MgScPtAu (No. 216) (in the unit cell of MgScPtCu) was studied in optPBE-vdW, where its lowest zone-centre optic mode frequency (negative when imaginary) equals 84.23 cm-1.
ordered In$_{0.5}$Ga$_{0.5}$As$_{0.75}$Sb$_{0.25}$ (No. 156) (biaxially strained by -0.5% in the (0001) plane) was studied in PET-OMat-S (machine-learned potential) (remark: without LO-TO splitting), where its highest phonon wavenumber at q = 0 (without LO–TO splitting) equals 234 cm-1.
Within DFT-PBEsol, V$_{2}$CrCo$_{6}$Al$_{3}$ (No. 71) is found to have a ΔH$_{f}$ of -0.37 eV per atom.
AgHg$_{2}$GaTe$_{4}$ (No. 121) (biaxially strained by -1.2% in the (001) plane) was studied in DFT-PBEsol, where its lowest zone-centre optic mode frequency (negative when imaginary) equals 24.29 cm-1.